formula	symmetry	system	theory	remark	result
tetragonal TiAg3Zn12	No. 123	neutral Vac(Zn) (site 1 of 5), 32-atom simulation cell	PBEsol	-	DOS near EF (about ±0.4 eV) 0.344 states/eV per atom
Ti2ZnN	P63/mmc	F substituting for N, 1 in 8	PBEsol	-	DOS near EF (about ±0.4 eV) 0.543 states/eV per atom
tetragonal NbRh	No. 123	Na(Nb), sublattice concentration 1/16	PBEsol	-	DOS near EF (about ±0.4 eV) 0.852 states/eV per atom
monoclinic Ti4RuNi3Si4	No. 6	neutral Si(Ti) (site 2 of 4), 24-atom simulation cell	WC	-	DOS near EF (about ±0.4 eV) 0.636 states/eV per atom
tetragonal Zr8Rh	No. 139	-	LDA	-	DOS near EF (about ±0.4 eV) 1.453 states/eV per atom
MnPtCu2	P4/mmm	-	PBEsol	-	DOS near EF (about ±0.4 eV) 0.408 states/eV per atom; spin polarization around the Fermi energy -31.81 %; maximum local spin moment 3.761 Bohr magnetons
tetragonal Pt3Cu2Al3	No. 99	-	r2SCAN+rVV10	-	DOS near EF (about ±0.4 eV) 0.342 states/eV per atom
orthorhombic Ir2AuZn4	No. 65	Cd(Zn) (11-fold site), sublattice concentration 1/16	HSE06	-	DOS near EF (about ±0.4 eV) 0.222 states/eV per atom
Ca2AgGa3Al4	C222	Si substituting for Ga (4-fold site), 1 in 9	HSE06	-	DOS near EF (about ±0.4 eV) 0.214 states/eV per atom
ikunolite (Bi4S3)	No. 166	P(S) (6-fold site), sublattice concentration 1/12	r²SCAN	-	DOS near EF (about ±0.4 eV) 0.150 states/eV per atom
hexagonal Hf2AuN	No. 194	-	HSE06	-	DOS near EF (about ±0.4 eV) 0.337 states/eV per atom
monoclinic Y4RuIr	No. 15	Au(Ir), sublattice concentration 1/4	r²SCAN	-	DOS near EF (about ±0.4 eV) 0.821 states/eV per atom
rhombohedral Y2Fe3Al	No. 166	Zr(Y), sublattice concentration 1/8	PBEsol	-	DOS near EF (about ±0.4 eV) 0.969 states/eV per atom; spin polarization around the Fermi energy -20.52 %; net magnetic moment of the simulation cell (spin only) 14.46 Bohr magnetons; maximum local spin moment 1.578 Bohr magnetons
tetragonal AgCu3	No. 123	neutral Vac(Cu) (next to 12 Cu), 32-atom simulation cell	SOGGA	-	DOS near EF (about ±0.4 eV) 0.291 states/eV per atom
tetragonal CaNi2SiAs	No. 107	P(As), sublattice concentration 1/5	MS-PBEl	-	DOS near EF (about ±0.4 eV) 0.592 states/eV per atom
trigonal Zr8Ni15PdSb8	No. 156	-	TM	-	DOS near EF (about ±0.4 eV) 0.609 states/eV per atom
orthorhombic ordered Ta0.25Nb0.75N	No. 25	-	r²SCAN	-	DOS near EF (about ±0.4 eV) 0.186 states/eV per atom
hexagonal NbMo3Se8	No. 187	neutral Vac(Se) (site 4 of 4), 36-atom simulation cell	GFN1-xTB (tight binding)	doubtful: it relaxed to a cell whose proportions differ from the given one's by over 8%	DOS near EF (about ±0.4 eV) 0.360 states/eV per atom
rhombohedral Ca2RhPt3	No. 166	neutral O(i), 24-atom simulation cell	r2SCAN+D3(BJ)-ATM	-	DOS near EF (about ±0.4 eV) 0.466 states/eV per atom
rhombohedral MnFeBr4	No. 166	-	r2SCAN-L	-	DOS near EF (about ±0.4 eV) 0.402 states/eV per atom; spin polarization around the Fermi energy -97.73 %; maximum local spin moment 4.485 Bohr magnetons
Ca4Au3Zn	Pmm2	-	HSE06	-	DOS near EF (about ±0.4 eV) 0.479 states/eV per atom
tetragonal CuAl4	No. 139	-	r²SCAN	-	DOS near EF (about ±0.4 eV) 0.296 states/eV per atom
cubic Cr3Si	No. 223	Ag(Cr), sublattice concentration 1/24	rev-vdW-DF2	-	DOS near EF (about ±0.4 eV) 0.780 states/eV per atom
δ-Al3Ni2	-	Li(Al) (6-fold site), sublattice concentration 1/18	PBEsol	-	DOS near EF (about ±0.4 eV) 0.325 states/eV per atom
orthorhombic La3TiAl2O9	No. 65	-	r²SCAN	-	DOS near EF (about ±0.4 eV) 0.188 states/eV per atom; spin polarization around the Fermi energy 58.14 %; maximum local spin moment 0.585 Bohr magnetons
tetragonal Hf2Ge	No. 140	Ca(Hf), sublattice concentration 1/16	r²SCAN	-	DOS near EF (about ±0.4 eV) 0.529 states/eV per atom
tetragonal V3Cr5	No. 123	neutral Va(Cr) (next to 9 Cr and 5 V), 32-atom simulation cell	LDA+U	-	DOS near EF (about ±0.4 eV) 0.852 states/eV per atom
tetragonal La2Pt2In	No. 127	-	SCAN	-	DOS near EF (about ±0.4 eV) 0.602 states/eV per atom
HfZr2PdNiCuAl3	Pm	-	r²SCAN	-	DOS near EF (about ±0.4 eV) 0.562 states/eV per atom; mixing enthalpy with respect to P-6 Zr3PdNiCuAl3 and P-6 Hf3PdNiCuAl3 -0.357 meV/atom
TiNb3Al12	Im-3m	-	SCAN	-	DOS near EF (about ±0.4 eV) 0.499 states/eV per atom
triclinic CuI3	No. 2	neutral Vac(I) (site 2 of 3), 32-atom simulation cell	r2SCAN+D3(BJ)-ATM	-	DOS near EF (about ±0.4 eV) 0.570 states/eV per atom
cubic Y2Ir2O7	No. 227	S(O) (next to 2 Ir), sublattice concentration 1/28	PBEsol	-	DOS near EF (about ±0.4 eV) 0.438 states/eV per atom